First-principles data

ZrSeTe in P2$_{1}$/m, Br replacing Te, doped with 25% bromine / r²SCAN+D3(BJ) / unit cell dimension a 6.565 Å / b 3.851 Å / cell parameter along the c axis 6.651 Å / avg. dopant–NN distance (3 neighbors) 2.831 Å / relative variation of the volume per atom -2.581 %